Simulation summary

Q: What does PBEsol give for MoCdF6 [R-3, #148] (-1.6% biaxial strain in the (0001) plane)?
A: The volume is 15.0 Å³ per atom.

Task: estimate the PBEsol result for Co2TiTa [P21/m, #11].
Answer: volume 13.3 Å³ per atom

Q: What does r²SCAN give for Sc2Sr4C [I41/amd, #141] (at 3 GPa)?
A: The volume is 32.7 Å³ per atom.

Task: estimate the r²SCAN result for Ga2Mn2Yb [I4/mmm, #139] (remark: not the ground state; doubtful).
Answer: volume 19.1 Å³ per atom